{"compound": "1T-TiSe2", "system": "two-dimensional structure, 4 layers", "method": "DFT-PBE", "density of states N(E) averaged over approximately EF ± 0.2 eV [states/eV per atom]": 0.304}
{"compound": "hcp Cu", "space_group": "P63/mmc", "system": "(0001) surface, 8.2 Å film", "method": "DFT-PBE", "density of states N(E) averaged over approximately EF ± 0.2 eV [states/eV per atom]": 0.361}
{"compound": "ZrTiSi2", "space_group": "Pmn21", "method": "DFT-PBEsol", "density of states N(E) averaged over approximately EF ± 0.2 eV [states/eV per atom]": 0.293}
{"compound": "GaBNSb(11-20)", "space_group": "P3m1", "system": "8.6 Å film", "method": "PBE+D2", "density of states N(E) averaged over approximately EF ± 0.2 eV [states/eV per atom]": 0.087}
{"compound": "CoPtAl2", "space_group": "P4/mmm", "method": "DFT (LDA)", "density of states N(E) averaged over approximately EF ± 0.2 eV [states/eV per atom]": 0.485, "spin polarization near EF [%]": -8.20, "maximum local spin moment [μB]": 0.618}
{"compound": "MnP-type NiSi(001)", "space_group": "Pnma", "system": "8.3 Å film", "method": "DFT-PBEsol", "density of states N(E) averaged over approximately EF ± 0.2 eV [states/eV per atom]": 0.506}
{"compound": "AuSn3", "space_group": "P4/mmm", "method": "PW91", "remark": "doubtful", "density of states N(E) averaged over approximately EF ± 0.2 eV [states/eV per atom]": 0.526, "average band velocity magnitude at EF [10⁵ m/s]": 9.537}
{"compound": "Co2Cu(100)", "space_group": "C2/m", "system": "9.0 Å film", "method": "DFT-PBEsol", "density of states N(E) averaged over approximately EF ± 0.2 eV [states/eV per atom]": 0.993, "spin polarization near EF [%]": -67.11, "maximum local spin moment [μB]": 1.776}
{"compound": "CoNiSi2", "system": "(110)-oriented film, about 9 Å thick ({110} on the underlying tetragonal axes)", "method": "DFT-r2SCAN", "density of states N(E) averaged over approximately EF ± 0.2 eV [states/eV per atom]": 0.527}
{"compound": "TiPtSi2(010)", "space_group": "Pmc21", "system": "14.0 Å film", "method": "DFT-PBE", "density of states N(E) averaged over approximately EF ± 0.2 eV [states/eV per atom]": 0.612}
{"compound": "Cu3Al2(100)", "space_group": "C2/m", "system": "3.5 Å film", "method": "DFT-PBEsol", "density of states N(E) averaged over approximately EF ± 0.2 eV [states/eV per atom]": 0.381}
{"compound": "AgCd", "system": "(11-20)-oriented film, about 8 Å thick, with Au for the outermost Ag", "method": "DFT-PBEsol", "density of states N(E) averaged over approximately EF ± 0.2 eV [states/eV per atom]": 0.392}